When Cu3YS3 (No. 148) is calculated with r2SCAN, the magnetic moment is 0.00 μ_B/atom.
When Pt2TaLi (No. 12) is calculated with r2SCAN, the magnetic moment is 0.00 μ_B/atom.
When CdBiTlF6 (No. 174) is calculated with HSE06, the magnetic moment is 0.00 μ_B/atom.
We ran r2SCANh on Ba2AlSbO6 (P-3m1) and found that its magnetic moment is 0.00 μ_B/atom.
When V5O12 (No. 2) is calculated with r2SCAN, the magnetic moment is 0.06 μ_B/atom.
We ran HSEsol on RbGeI3 (Pm-3m) and found that its magnetic moment is 0.00 μ_B/atom.
We ran r2SCAN on ZnRu2Mo (No. 225) and found that its magnetic moment is 0.00 μ_B/atom.
We ran r2SCAN on Ni2UH6 (No. 191) and found that its magnetic moment is 0.00 μ_B/atom.
When Ca2Ni3Cu (R-3m) is calculated with r2SCAN, the magnetic moment is 0.00 μ_B/atom.
When Co7WP2 (No. 139) is calculated with r2SCAN, the magnetic moment is 0.18 μ_B/atom.
We ran r2SCAN on ScY2H6 (No. 139) and found that its magnetic moment is 0.00 μ_B/atom.
When InGeTe3 (No. 148) is calculated with r2SCAN+rVV10, the magnetic moment is 0.00 μ_B/atom.